Computed values

At the r²SCAN+rVV10 level, AgIn3As2Te2 (P-4m2, No. 115) shows a density of 5.80 g/cm³, an energy above competing phases of 10 meV/atom and a cohesive energy of 3.11 eV/atom. At the r²SCAN+rVV10 level, K2AuBi (Cmcm, No. 63) shows a density of 5.87 g/cm³, an energy above competing phases of -23 meV/atom and a cohesive energy of 2.54 eV/atom.